According to RPBE + transition-state theory with r²SCAN vibrations, substitutional Cu on the Al sublattice paired with a single Al vacancy in Cu3Al (space group Pmmn) (in the setting with a < b) (remark: the same calculation in r2SCAN missed its lab check on diffusion in compounds; its lowest form is Cu vacancy plus 2 × Cu on Al's site) has a log10 of the defect diffusion coefficient along the b axis in cm²/s at 300 °C of -10.0.
At the LAK ΔSCF on r²SCAN geometries level, an In atom (with a share of the trapped electrons; neighbours O at 2.14, 2.18 and 2.20 Å; nearest metal In at 2.84 Å; 4.04 Å from the defect) at interstitial H (charge -1; as a hydroxyl; nearest metals Zn at 2.5 Å, Zn at 2.6 Å, Zn at 2.6 Å, In at 2.9 Å and In at 2.9 Å) in amorphous In-Ga-Zn oxide (In:Ga:Zn = 5:1:3) (remark: not checked against measurements; a learned potential made the glass; metals trap two of the electrons, and in HSE06 such forms are almost never as stable as charge +1; includes a lasting rearrangement of the glass; without the cell's charged background, about 0.2 eV higher per unit of positive charge) shows an E_B(In 3d) − ⟨E_B(In 3d, defect-free film)⟩ of 0.04 eV.